Simulation summary

Compound, Space group, Case, Theory, Remark, Result
SiMe3(NMe2) adsorbed on α-cristobalite SiO2(101) with 4.9 single silanols per nm², -, "undissociated, 0.61 molecules/nm²", r2SCAN+rVV10, -, sum of the net atomic Bader charges over the adsorbate 0.12 e; VL shift upon adsorption -0.50 eV
polar orthorhombic (Pca21) HfO2 with Yb on 18.8% of the cation sites and compensating vacancies on 4.69% of the O sites, -, "stress-free, one quasi-random Hf26Yb6O61 cell, single domain, axis 1 the long one and 3 along the polarization as counted from fluorite", r2SCAN+rVV10, not checked against measurements; the polar phase is strongly distorted; a more distorted form of the stress-free polar phase is lower, piezoelectric tensor component e33 0.37 C m⁻²; piezoelectric tensor component e31 1.25 C m⁻²; piezoelectric tensor component e32 -0.04 C m⁻²; piezoelectric tensor component e15 0.46 C m⁻²; piezoelectric tensor component e24 0.90 C m⁻²
Mo(110) with half a monolayer of O adsorbed at three-fold hollows in a (2×1) pattern, -, "C atom (bonded to 3 H and N; one of 2 alike) of intact adsorbed 1,3-dimethylimidazol-2-ylidene, coverage = 0.89/nm2", PBEsol ΔSCF on r2SCAN+rVV10 geometries, not checked against measurements, "core-level C 1s binding-energy shift (relative to C bonded to 3 H and N in gaseous IMe, after adding the adsorbate-free surface's work function) -0.51 eV"
dissociative electron capture by Ir(CO)(NO) in the gas phase giving Ir(CO) + NO⁻, -, -, B2GP-PLYP-D3(BJ)//ωB97X-D3(BJ), not checked against measurements, thermochemical threshold at 0 K 2.95 eV
InGaZnO4 (amorphous), -, "Zn atom (bonded to 4 O and 1 H; to 5 O without the defect; 1.93 Å from the defect) at an O vacancy holding one H (charge -1; as H on metal; the missing O was bonded to 2 In and 2 Zn; nearest metals In at 2.0 Å, Zn at 2.0 Å, In at 2.5 Å, Zn at 2.8 Å and Ga at 3.6 Å)", HSE06 on r2SCAN geometries, "such values missed their lab check; a learned potential made the glass; it may ionize in a larger cell; metals trap two of the electrons, and in HSE06 such forms are almost never as stable as charge +1; the sign means little, as η is near 1", ⁶⁷Zn quadrupole coupling constant (C_Q) 22.7 MHz
gas-phase dissociative ionization e⁻ + Si(O)Me2 → Si(O)Me⁺ + CH3 + 2 e⁻, -, -, PBE0-D3(BJ)//ωB97X-D3(BJ), not checked against measurements, thermochemical threshold at 0 K 11.78 eV
H⁺ fragment ion production via e⁻ + CF3OH → CF3O + H⁺ + 2e⁻ in the gas phase, -, parent molecule: trifluoromethanol, B2GP-PLYP-D3(BJ)//ωB97X-D3(BJ), this method's mean absolute error is over its lab check's limit, thermochemical threshold at 0 K 18.54 eV
SiBrI3* on Si-terminated t-WSi2(112), -, -, detailed balance with unit sticking on rev-vdW-DF2, "this method missed its lab check on binding energies; an adsorbate has partly split; some starts fell apart, so it may be short-lived", lg(k_des/s⁻¹) at T = 200 °C -5.5; lg(k_des/s⁻¹) at T = 300 °C -1.7; lg(k_des/s⁻¹) at T = 400 °C 0.9
cleavage of the Ge-O bond in the Ge model cluster GeH2(GeH3)-OH by aqueous HCl, -, "associative reaction path, 1 M etchant as a preformed complex, 3 added explicit waters", r2SCAN-D4/SMD//B3LYP-D4, this method missed its lab check, "free energy of the pre-reaction complex with respect to the isolated reactants at 25 °C 12.4 kJ mol⁻¹; Gibbs activation energy ΔG‡ of TS1 measured from the separate reactants (2 H transfers with formation of the Ge-Cl bond, 25 °C) 24.2 kJ mol⁻¹; ΔG(separated reactants → intermediate adduct) at 25 °C 2.6 kJ mol⁻¹; Gibbs free energy of the product complex relative to the separated reactants at 25 °C 3.7 kJ mol⁻¹"
Ti at the Σ9 (111)/(-1-15)[1-10] asymmetric tilt grain boundary in fcc Cu, -, one solute atom per 1.00 nm², r²SCAN, not checked against measurements, "solute segregation energy at the as-cleaved fracture surface, no redistribution to more stable sites, relative to a substitutional site in bulk Cu (negative means attraction to the surface) 0.24 eV"
decomposition of SiH3SiH* to SiH3* + SiH* on the Si-terminated (10-11) facet of hexagonal-phase MoSi2, -, -, RPBE//rev-vdW-DF2, not checked against measurements; the surface itself rearranges, "reaction energy E_rxn, non-interacting separate adsorbates -0.54 eV"
"tetragonal Hf0.5Zr0.5O2:Ge (P42/nmc, Ge at 6.25% of cations)", -, "epitaxial constraint: polar phase (001), biaxial strain -2%, orientation of lowest energy for this phase, 1 SQS, Hf15Zr15Ge2O64", r2SCAN+rVV10, -, Ge effective coordination number 4.0; average bond distance of Ge to its bonded neighbors 1.793 Å; Hf effective coordination number 6.6; average bond distance of Hf to its bonded neighbors 2.123 Å; Zr effective coordination number 6.7; average bond distance of Zr to its bonded neighbors 2.133 Å
"SiCl adlayer/C49-TiSi2(021) (Si-terminated, a < c < b)", -, slab area 1.36 × 10⁻¹⁴ cm² per cell, rev-vdW-DF2, not checked against measurements, "ΔE_f per adsorbate at θ = 0.7 nm⁻² (ref. SiH4(g), HCl(g), H2(g)) -1.55 eV; ΔE_f per adsorbate at θ = 3.7 nm⁻² (ref. SiH4(g), HCl(g), H2(g)) -1.37 eV; ΔE_f per adsorbate at θ = 7.4 nm⁻² (ref. SiH4(g), HCl(g), H2(g)) -1.31 eV; ΔE_f per adsorbate at θ = 8.8 nm⁻² (ref. SiH4(g), HCl(g), H2(g)) -1.15 eV; ΔE_f per adsorbate at θ = 11.1 nm⁻² (ref. SiH4(g), HCl(g), H2(g)) -0.97 eV"
Sn-substituted perovskite SrTiO3 (1 Sn on Ti sites per 8 formula units), -, "stress-free, space group R3, pseudocubic axes a ≤ b ≤ c", GGA-PBEsol, "not checked against measurements; the cell is polar, so this may be a frozen ferroelectric's response; omits the quantum motion that keeps real SrTiO3 non-polar; includes local shifts around the defects", ionic contribution to the polarization based on formal charges 13.8 μC/cm2
a-HfO2 (6.7 OH/nm²), -, "reaction O-H* + HfCp(NMe2)3 → O-Hf(C5H5)(NMe2)2* + HNMe2 (HfCp(NMe2)3 = (cyclopentadienyl)tris(dimethylamido)hafnium) at a full inhibitor layer of acetylacetone (enol) (bound by Hacac + OH* → C5H7O2* + H2O; 3.3 per nm²), less one molecule per cell,, 1.19 nm² of surface per supercell", r2SCAN+rVV10, "a surface atom is drawn up, over an unknown barrier; an unconfirmed saddle; one patch of a glass that a learned potential made", Bader charge of the reacting O atom at the transition state -1.33 e; Bader charge of the reacting H atom at the transition state 0.57 e; Bader charge of the reacting Hf atom at the transition state 2.41 e; Bader charge of the reacting N atom at the transition state -1.23 e
regular arsenic-arsenic bond near the interface of Al2O3 with the arsenic-terminated (001) face of In0.5Ga0.5As, -, "1.2 Å into the In0.5Ga0.5As from interface 1, the upper As-terminated (001) face of In0.5Ga0.5As against Al2O3, total charge 0, reaction: among the atoms of As-As + HF, a step that breaks As-As, Al-O and F-H and forms As-As, As-H, Al-F and Al-F", r2SCAN+rVV10, one path at one site in one model; a more direct path may be much lower; an end point may not be fully relaxed; not checked against measurements, energy of the transition state with respect to the neutral site plus free HF -0.07 eV
Si dangling bond (backed by two Si and one Ge) with added H near the interface of HfO2/SiO2 on Si0.75Ge0.25(001) strained to Si, -, "0.5 Å deep in Si0.75Ge0.25, from interface 1 at its top (001) face bordering SiO2", r²SCAN, one site in one model; shallow levels aren't counted; a lower structure may be missing, charge state stable throughout the band gap of Si0.75Ge0.25 0.00 e
"α-Al2O3 (0001) (hydroxylated, bridging OH: 15.3 nm⁻²)", -, "O atom (in C2H6AlO3; bonded to C and O; accepting an H bond from O) of the adsorbed product of the step O-AlMe2* + O3 → O-AlMe(OOOMe)* (earlier: AlMe3 monomer binds at O-H and loses Me as CH4), coverage = 0.73/nm2", r2SCAN ΔSCF on r2SCAN+rVV10 geometries, not checked against measurements; the product may have lower forms, O 1s BE shift due to initial-state effects (reference: O attached to one O in an isolated O3 molecule) -2.27 eV
gallium(III) nitride, "P63mc, No. 186", "wurtzite phase, under uniaxial tensile stress in the [10-10] direction", r²SCAN, -, lateral strain in the [-12-10] direction at 1% elongation -0.3 %; lateral strain in the [-12-10] direction at 2.5% elongation -0.7 %; lateral strain in the [-12-10] direction at 5% elongation -1.3 %; lateral strain in the [-12-10] direction at 7.5% elongation -1.8 %; lateral strain in the [-12-10] direction at 10% elongation -2.2 %; lateral strain in the [-12-10] direction at 12.5% elongation -2.5 %
reaction TiHCpCl2* + H* → TiCpCl2* + H2* on Al-terminated Al3Ti(110), -, -, r2SCAN+rVV10//rev-vdW-DF2, "the same calculation in rev-vdW-DF2 missed its lab check; may include the slab's own magnetism; no saddle, and the path may rise further", "top of the proposed energy profile, referenced to the individually adsorbed reactants 0.78 eV"
spinel CuRh2S4, "Fd-3m, No. 227", r2SCAN lattice parameters and atomic positions, PBEsol + Boltzmann transport with a constant relaxation time, the same calculation in r2SCAN missed its lab check on Hall coefficients for a constant mean free path; the mean Hall coefficient's sign depends on the scattering that is assumed, "295 K ordinary Hall coeff. (low field, − for electrons, + for holes) -1.24 ×10⁻¹⁰ m³/C"
gas-phase dissociative ionization e⁻ + AlMe3(SMe2) → AlMe2(SMe2)⁺ + CH3 + 2 e⁻, -, -, CCSD(T)//ωB97X-D3(BJ), not checked against measurements, thermochemical threshold at 0 K 8.53 eV
"hydrogenated amorphous silicon carbonitride (a-SiCN:H, 39 at.% H, Si36N22C28H54 cell)", -, "reaction Si-C + H2 → Si-H + H-C of one molecule with one Si-C bond, reaction at Si having 2 Si–N and 2 Si–C bonds, cleaving a representative 1.92 Å bond to C that is 4-fold coordinated by Si at 98°, 106° and 108° to the cleaved bond", PBE0-D3(BJ) on r2SCAN+rVV10 geometries, not checked against measurements; the glass is a bond-switching model, pre-reactive complex energy relative to the separated reactants (free molecule and empty glass) -0.13 eV
gas-phase dissociative electron attachment e⁻ + Co(NH2)(chd) → Co(chd)⁻ + NH2, -, "chd: 1,3-cyclohexadiene", B2GP-PLYP-D3(BJ)//ωB97X-D3(BJ), not checked against measurements; a ground state's spin is unsure; spin-contaminated, thermochemical threshold at 0 K 2.87 eV
an isolated pair of neutral Mn and Y atoms, -, "lowest electronic state found, spin-unrestricted", scalar-relativistic Hartree-Fock, unlike r2SCAN's, net unpaired electron count at an internuclear distance of 0.45 Å 4; net unpaired electron count at an internuclear distance of 0.5 Å 0.00; net unpaired electron count at an internuclear distance of 0.7 Å 2; net unpaired electron count at an internuclear distance of 0.8 Å 2; net unpaired electron count at an internuclear distance of 1.2 Å 2; net unpaired electron count at an internuclear distance of 1.3 Å 2
silicon, -, "Y_{i} center, charge 0, spin 3/2, about Td symmetry, nucleus: Si with 4 Si at 2.33 to 2.35 Å, 4.56 Å from the atom with the most spin, mean of 12 alike", r2SCAN on HSE06 geometries, the ground state is unsure; probably depends on the cell's size; the isotropic part lacks core polarization, isotropic hyperfine interaction with the ²⁹Si nucleus -7.14 MHz; anisotropic ²⁹Si hyperfine constant b (A∥ = a + 2b) 0.10 MHz
Re(0001) with its terrace covered by 3.8 Br per nm², -, "etch step *ReBr + *Br → ReBr2(g) (the Re is an adatom, and takes Br from the terrace), periodic surface cell, 1.05 nm² in area", r2SCAN+rVV10, the open-shell product is less sure, ZPE correction to the reaction energy with products fully separated -0.03 eV
gas-phase ligand-exchange reaction MoOF4 + Al(CH3)3 → MoO(CH3)F3 + Al(CH3)2F, -, -, CCSD(T)//ωB97X-D3(BJ), not checked against measurements, Δ_rH(298 K) -91.8 kJ mol⁻¹
aqueous cleavage of the Si-O bond of Si(OPO(OH)2)(OSiH3)2-OSiH3 (a cluster model of SiO2) by HF2⁻, -, "1 M etchant, 3 more waters treated explicitly, associative channel", B3LYP-D4/C-PCM, this method missed its lab check, free-energy increase ΔG at 25 °C between the two states identified by ωB97M-V as setting the barrier 41.4 kJ mol⁻¹
pair of Pt(111) electrodes separated by amorphous ZrO2, -, Pt atom (bonded to 12 Pt at 2.74 to 2.83 Å; 4.6 Å into the electrode from the electrode's outer plane) in a stack, r²SCAN, one small model of the interface, Bader charge on Pt in the ground state 0.02 e
rhodium silicide, "P213, No. 198", "freestanding 1.07-nm-diameter nanowire oriented along the [110] direction, modeled as a periodic Rh23Si23 cell of 46 atoms", r²SCAN, this method missed its lab check on elements' work functions, work function 4.68 eV
the gas-phase dissociation WOCl4(NHMe2)⁻ → WOCl3(NHMe2)⁻ + Cl, -, -, ωB97M-V//ωB97X-D3(BJ), not checked against measurements; far from the other functionals; a ground state's spin is unsure, E_diss at 0 K 4.03 eV